DFT results

WSi₂(110)/1L-Bi₂Se₃ contact; r²SCAN+rVV10 with HSE06 band edges (remark: the sheet didn't stay whole; this method failed a lab check: a barrier's change between two contacts, against spectra); hole barrier: 1.60 eV
Immm Nb₃B₄(001)/Cmmm Ta₅B₆(010) interface; r²SCAN+rVV10; shortest distance across: 2.36 Å
Pt(111)/MgO(110) (rock salt type); r²SCAN+rVV10; spacing: 2.21 Å
Im-3m V(100) on Fm-3m LaP(100); r²SCAN+rVV10; shortest distance across: 2.49 Å; interface dipole: 0.446 eV
Pnnm RuSb2(010) on P63/mmc WSe2(0001); r²SCAN+rVV10; work of separation: 0.333 J/m²; shortest distance across: 3.62 Å; interface dipole: 0.0507 eV
Fm-3m Pd(100) on I4/mmm Y2BiO2(101), fit 4; r²SCAN+rVV10; work of separation: 2.20 J/m²; shortest distance across: 2.63 Å; contact potential: 1.60 eV
Cmcm MgTi₂O₅(001) grown on P3̄m1 MgI₂(0001); r²SCAN+rVV10 with HSE06 band edges; valence offset (film less substrate): -0.994 eV; conduction offset (film less substrate): -0.682 eV
P6₃/mmc Ti₃SiC₂(0001)/P6₃/mmc Ru(0001) interface, lattice match 2; r²SCAN+rVV10; work of separation: 5.48 J/m²; shortest distance across: 2.46 Å; contact potential: -0.313 eV